First-principles data

Within HSE06 on r2SCAN geometries, an In atom (neighbours O at 2.06, 2.14, 2.16, 2.21 and 2.26 Å; nearest metal Zn at 3.03 Å; 2.11 Å from the defect) at an O vacancy (charge +1; the missing O was bonded to 1 In, 1 Ga and 2 Zn; nearest metals Zn at 1.8 Å, Zn at 2.1 Å, In at 2.1 Å, Ga at 2.4 Å and Zn at 3.5 Å) in amorphous In-Ga-Zn-O (In:Ga:Zn = 1:1:2) (remark: not checked against measurements; a learned potential made the glass; it may ionize in a larger cell; this method's Ga and In couplings were 30 to 70% too small in two measured radicals; the isotropic part lacks core polarization; this form is never the stable one in HSE06) is found to have a ¹¹⁵In hyperfine tensor average (Axx + Ayy + Azz)/3 of 251 MHz, a weakest principal hyperfine coupling to the indium-115 nucleus of 242 MHz, a ¹¹⁵In hyperfine coupling tensor principal component (intermediate in magnitude) of 243 MHz and a ¹¹⁵In hyperfine interaction along the principal axis of strongest coupling of 269 MHz.
Within r2SCAN+rVV10, (cyclopentadienyl)tris(dimethylamido)hafnium adsorbed on a full inhibitor layer of HCOOH (bound by HCOOH → CHO2* + ½ H2; 6.7 per nm²), less one molecule per cell, on bare Cu(111) (1.48 nm² cell) (remark: the inhibitors move aside, over an unknown barrier) is found to have a closest Hf···O contact, Hf of the molecule to O of an inhibitor of 2.35 Å, a z(Hf, precursor) − z(top heavy atom, undisturbed layer) of 2.7 Å and a Q_Bader(adsorbate) of 0.26 e.